Computed values

r2SCAN+rVV10 run on full-Heusler Co₂FeSi (110)/cubic GaP (110) (remark: this method failed a lab check: work of separation) finished: work of separation = 2.17 J/m²
r2SCAN+rVV10 run on cubic FeNi₃ (110)/cubic PbS (110) (remark: this method failed a lab check: work of separation) finished: work of separation = 2.09 J/m²
r2SCAN+rVV10 with HSE06 band edges run on P-31m Ta2N(10-10) on Pbcn CaNb2O6(010) (remark: this method failed a lab check: a barrier's change between two metals on one substrate) finished: electron barrier = 0.94 eV, hole barrier = 4.35 eV
r2SCAN+rVV10 run on HfO₂ (001) (Pbca)/hexagonal CdS (11-20) finished: work of separation = 0.82 J/m², shortest distance across = 2.26 Å, interface dipole = -0.08 eV